r2SCAN+rVV10 gives TlTcH2Br8 [No. 12] a minimum H–Br interatomic distance of 1.50 Å, a minimum Tc–Br interatomic distance of 2.50 Å and a minimum Tl–Br interatomic distance of 2.83 Å.
r2SCAN gives Sr2MgIr4Ge3 [P-4m2] a minimum Ir–Ge interatomic distance of 2.49 Å, a minimum Mg–Ir interatomic distance of 2.58 Å and a minimum Sr–Ir interatomic distance of 3.23 Å.